DFT results

| Formula | Symmetry | System | Functional | Result |
|---|---|---|---|---|
| SrLaCuSe$_{3}$(010) | P2$_{1}$/m | 10.3 Å film | r2SCAN | ionization energy 4.9 eV |
| Ni$_{2}$Se$_{3}$(10-11) | R-3c | 10.0 Å film | r2SCAN+rVV10 | density of states within about 0.2 eV of the Fermi level 0.547 states/eV per atom |
| LaN2 | C2/c | (010) surface, 4.1 Å film | r2SCAN | density of states within about 0.2 eV of the Fermi level 0.836 states/eV per atom |
| La$_{3}$LuCo$_{2}$Sn$_{5}$ | Cm | - | r2SCAN | volume 25 Å³/atom |